DFT results

Task: estimate the revPBE+D3(BJ) result for a (10-10)-oriented surface of delafossite copper indium oxide (5.8 Å thick film) (remark: doubtful: it includes the strain energy of another functional's geometry).
Answer: surface energy 1.53 J m-2